{"formula": "RuCuZn2(101)", "sg": "I4/mmm", "xc": "r2SCAN", "work function φ [eV]": 4.36}
{"formula": "LaMnSiB3(116)", "sg": "I4/mmm", "xc": "r2SCAN", "work function φ [eV]": 3.72}
{"formula": "Y2VMnC3(31-2)", "sg": "C2/m", "xc": "r2SCAN", "work function φ [eV]": 3.23}
{"formula": "HgCd2(110)", "sg": "I4/mmm", "xc": "r2SCAN", "work function φ [eV]": 3.91}
{"formula": "Zr3O(11-23)", "sg": "R-3c", "xc": "r2SCAN", "work function φ [eV]": 3.68}
{"formula": "Mn2FeGa(100)", "sg": "Imm2", "xc": "r2SCAN", "work function φ [eV]": 3.99}
{"formula": "Ca3Pm3TlCSbN(110)", "sg": "P4mm", "xc": "r2SCAN", "work function φ [eV]": 2.16}
{"formula": "Co2Pd4P(001)", "sg": "P4/mmm", "xc": "r2SCAN", "work function φ [eV]": 5.20}
{"formula": "Rh5BeAl4(111)", "sg": "P4/mmm", "xc": "r2SCAN", "work function φ [eV]": 4.72}
{"formula": "Ni2Pd16B3(110)", "sg": "C2/m", "xc": "r2SCAN", "work function φ [eV]": 4.43}
{"formula": "VN(10-11)", "sg": "P-62m", "xc": "r2SCAN", "work function φ [eV]": 4.24, "expt.": "VN (Fm-3m): work function 3.56 eV"}
{"formula": "Mn2HfAl", "sg": "Fm-3m", "case": "(110) surface", "xc": "r2SCAN", "work function φ [eV]": 4.11}